{"compound": "ZrO₂", "system": "thin film exposing the (100) face, ~9 Å thick", "method": "hybrid DFT (HSE06)", "computed min. direct gap [eV]": 4.501}
{"compound": "4H-SiC", "space_group": "P63mc", "system": "(10-10) surface, 8.0 Å film, hydrogen-capped", "method": "DFT (LDA)", "conduction band minimum below the vacuum level [eV]": 2.46}